Computed values

CuInSn (space group Ima2)
functional: r2SCAN+rVV10
V/N: 19.7 Å3/atom